Computed values

When PdSe2 in C2/m is calculated with r²SCAN, the interband ε2 (3 eV) is 11 and the interband ε2 (5 eV) is 4.2. When YbB12 in Fm-3m is calculated with r²SCAN, the interband ε2 (3 eV) is 8.5 and the interband ε2 (5 eV) is 6.0. We ran r²SCAN on Mn6Si2B in P-62m and found that its interband ε2 (0.5 eV) is 45, its interband ε2 (0.75 eV) is 23, its interband ε2 (1 eV) is 25, its interband ε2 (1.25 eV) is 27, its interband ε2 (1.5 eV) is 24 and its interband ε2 (2 eV) is 20. When AgSeS in P2/m is calculated with r²SCAN, the interband ε2 (3 eV) is 4.6 and the interband ε2 (5 eV) is 4.4. We ran r²SCAN on Al2 Fe1 Ni1 in Fm-3m and found that its interband ε2 (3 eV) is 8.3 and its interband ε2 (5 eV) is 9.6. We ran r²SCAN on Fe1 Ni5 Pt2 in I4/mmm and found that its interband ε2 (3 eV) is 12 and its interband ε2 (5 eV) is 5.4. When FePdGa2 in P4/mmm is calculated with r²SCAN, the interband ε2 (0.5 eV) is 16, the interband ε2 (0.75 eV) is 17, the interband ε2 (1 eV) is 18, the interband ε2 (1.25 eV) is 20, the interband ε2 (1.5 eV) is 23 and the interband ε2 (2 eV) is 25. We ran r²SCAN on LaYPt4Ge4 in P4mm and found that its interband ε2 (3 eV) is 9.1 and its interband ε2 (5 eV) is 8.1. When Au1 Mg4 Sr1 in Pmma is calculated with r²SCAN, the interband ε2 (3 eV) is 5.1 and the interband ε2 (5 eV) is 2.0. When Cu1 Pd3 Zr2 in P4mm is calculated with r²SCAN, the interband ε2 (0.5 eV) is 47, the interband ε2 (0.75 eV) is 27, the interband ε2 (1 eV) is 24, the interband ε2 (1.25 eV) is 13, the interband ε2 (1.5 eV) is 9.1 and the interband ε2 (2 eV) is 10. We ran r²SCAN on Ag2 Al2 Zn3 in C2/m and found that its interband ε2 (3 eV) is 11 and its interband ε2 (5 eV) is 2.6. We ran r2SCAN+rVV10 on Bi3 La1 Pd3 in P63/m and found that its interband ε2 (0.5 eV) is 59, its interband ε2 (0.75 eV) is 45, its interband ε2 (1 eV) is 34, its interband ε2 (1.25 eV) is 26, its interband ε2 (1.5 eV) is 22 and its interband ε2 (2 eV) is 16. When Al12 Ni7 Y2 in P-6 is calculated with r²SCAN, the interband ε2 (0.5 eV) is 71, the interband ε2 (0.75 eV) is 52, the interband ε2 (1 eV) is 38, the interband ε2 (1.25 eV) is 24, the interband ε2 (1.5 eV) is 24 and the interband ε2 (2 eV) is 19. When CsRb4NaBi2 in P-6m2 is calculated with r2SCAN+rVV10, the interband ε2 (0.5 eV) is 0.62, the interband ε2 (0.75 eV) is 2.0, the interband ε2 (1 eV) is 3.1, the interband ε2 (1.25 eV) is 4.0, the interband ε2 (1.5 eV) is 3.9 and the interband ε2 (2 eV) is 7.4. When La2 Ni1 Sb4 in P-4m2 is calculated with r2SCAN+rVV10, the interband ε2 (3 eV) is 11 and the interband ε2 (5 eV) is 8.9. We ran r²SCAN on Ag1 Mg3 in P63cm and found that its interband ε2 (3 eV) is 5.3 and its interband ε2 (5 eV) is 1.1.